First-principles data

- NbS2Br2 (C2/m): r²SCAN magnetic moment 0.0 μB per atom
- ZnBe3Te4 (Pmn2_1): r²SCAN bulk modulus 56 GPa